Computed values

## AlAs [F-43m], perfect screw dislocation, Burgers vector 1/2⟨110⟩, line along ⟨110⟩, core structure: shuffle set, in the middle of a six-membered ring, dipole array with cores 20 Å apart
DFT-r2SCAN results
remark: not checked against measurements
most acute bond angle at the dislocation core: 90 °
max. bond angle in the core region: 131 °
minimum relative change in atomic Voronoi volume at the dislocation core, relative to bulk: -2.4 %
max[(V_Voronoi − V_bulk)/V_bulk] over core atoms: 1.1 %